Computed values

With WC, we obtain for Si3Al5 (Cmmm) (remark: doubtful) an electronic density of states near the Fermi level (within about 0.2 eV) of 0.380 states/eV per atom.

Calculations on ZnCaSiTe4 (I-4) with AM05 (remark: doubtful) yield a directionally averaged hole effective mass (harmonic mean) of 1.463 m_e.

With PBEsol+D3, we obtain for MgGa2S4 (P-42m) an electron effective mass m* of 0.24 m_e.

With r²SCAN, we obtain for V2Nb5 (R-3m) a crystal density of 8.043 g/cm^3, an average nearest-neighbor distance ⟨dNN⟩ of 2.699 Å, a cell length a of 4.569 Å, a unit-cell edge length c of 19.40 Å and a mean distance d_avg of the 8 nearest atoms from the V site of 2.762 Å.